DFT results

At the r2SCAN meta-GGA level, MgNb2Rh2 (space group P4/mbm) shows a bulk resistivity times mean free path along the axis where the product is largest of 20.1 ×10⁻¹⁶ Ω m².
At the r2SCAN meta-GGA level, orthorhombic Al2Ga3Sr3 (space group Pnma) shows a bulk resistivity times mean free path along the axis where the product is largest of 52.9 ×10⁻¹⁶ Ω m².
According to r2SCAN meta-GGA, tetragonal Au3Mg2 (space group I4/mmm) has a bulk resistivity times mean free path along the axis where the product is largest of 13.7 ×10⁻¹⁶ Ω m².
At the r2SCAN meta-GGA level, Sr2EuMoO6 (space group P21/c) shows a bulk resistivity times mean free path along the axis where the product is largest of 126 ×10⁻¹⁶ Ω m² and a current spin polarisation P of 100 %.